{"formula": "Cs2CaCdI6", "sg": "P-3m1", "case": "(10-10) surface, 14.3 Å film", "xc": "r2SCAN", "surface energy per unit area [J/m^2]": 0.07}